We ran r²SCAN+U on KNaNpCl6 (space group P-31c) and found that its occupied Cl 3p band centre relative to the VBM is -1.46 eV. We ran r²SCAN+rVV10 on KCdAcBr6 (space group P-31c) and found that its occupied Ac 5f band centre relative to the VBM is -0.72 eV, its bromine 4p occupation number per atom is 5.5 and its occupied Br 4p band centre relative to the VBM is -0.88 eV. When Rb2SrThS4 (space group P2/m) is calculated with r²SCAN+rVV10, the occupied S 3p band centre relative to the VBM is -1.15 eV. We ran r²SCAN+rVV10 on CrSbTe3 (space group Pnma) and found that its occupied Te 5s band centre relative to the VBM is -11.16 eV, its tellurium 5p occupation number per atom is 4.4 and its occupied Te 5p band centre relative to the VBM is -2.74 eV. When Tl3Pr2AcS6 (space group C2/m) is calculated with r²SCAN+rVV10, the occupied Ac 5f band centre relative to the VBM is -3.23 eV, the sulfur 3p occupation number per atom is 4.7 and the occupied S 3p band centre relative to the VBM is -2.19 eV. When CsCe2CuSeS3 (space group Cmcm) is calculated with r²SCAN+rVV10, the occupied Cu 3d band centre relative to the VBM is -2.47 eV, the selenium 4p occupation number per atom is 4.7, the occupied Se 4p band centre relative to the VBM is -2.97 eV, the sulfur 3p occupation number per atom is 4.8 and the occupied S 3p band centre relative to the VBM is -3.52 eV. When TlCdAsCl6 (space group P312) is calculated with r²SCAN+rVV10, the occupied As 4s band centre relative to the VBM is -9.38 eV, the arsenic 4p occupation number per atom is 2.2, the chlorine 3p occupation number per atom is 5.5 and the occupied Cl 3p band centre relative to the VBM is -2.44 eV. When K2SeI2Br4 (space group I4/m) is calculated with r²SCAN+rVV10, the occupied Br 4p band centre relative to the VBM is -1.42 eV.